{"compound": "C", "space_group": "Fd-3m", "system": "Ge on C's site next to O on C's site, charge +1, spin 1/2, about Cs symmetry, nucleus: C with 4 C at 1.50 to 1.55 Å, 1.5 Å from the atom with the most spin", "method": "r2SCAN on HSE06 geometries", "remark": "in a test radical the isotropic part was over 25% off the all-electron value", "carbon-13 contact hyperfine coupling [MHz]": -24.1, "¹³C anisotropic hyperfine parameter b (A∥ = a + 2b) [MHz]": -0.70}
{"compound": "4H-SiC", "system": "(Mg_Si + B_C) complex, 4H polytype, charge -2, spin 1/2, on the quasi-cubic site of C and the quasi-cubic site of Si, about C3v symmetry, nucleus: C with 4 Si at 1.86 to 1.92 Å, 2.95 Å from the atom with the most spin, mean of 3 alike", "method": "r2SCAN on HSE06 geometries", "remark": "in a test radical the isotropic part was over 25% off the all-electron value", "carbon-13 contact hyperfine coupling [MHz]": 31.3, "¹³C anisotropic hyperfine parameter b (A∥ = a + 2b) [MHz]": 4.05}